Computed values

When Hf3GeO8 (space group Pmmm) is calculated with GGA-PBEsol, the atomic volume is 11.7 Å^3/atom. When 4H-Ge (P = 1.5 GPa) is calculated with GGA-PBE, the relative volume variation is -2.308 %. When a nanosheet of MoS₃Se₃W₂ (in-plane uniaxial ε = +3.6%, ⊥ shortest lattice translation, other dimensions kept constant) is calculated with PET-MAD-S 1.6 (machine-learned potential), the energy relative to the unstrained structure is 15.45 meV/atom and the uniaxial stress (tension positive) is 4.291 N/m. We ran GGA-PBE on CoFe₃Ni₅Pt₃ (space group Pmm2, #25) (-2.25% equibiaxial strain in (001)) and found that its maximum first-shell bond length around iron is 2.707 Å and its relative change in the (001) interplanar spacing is 2.553 %.